DFT results

r2SCANh predicts that Pb2CdSeO6 [Fm-3m] has a cell volume per atom of 12.9 Å³/atom.

DFT-PBEsol gives ZrMnPt2 [I-4m2, #119] (++− spin pattern) a magnetic moment per atom of 0.29 μB per atom.

DFT (LDA) gives CoBr3 [C2/m] a G_Hill of 16.79 GPa, an E_Hill of 42.91 GPa and a ν (Hill average) of 0.278.

DFT-HSE06 gives HfCo2P2 [I4/mmm, #139] a magnetic moment per atom of 0.32 μB per atom.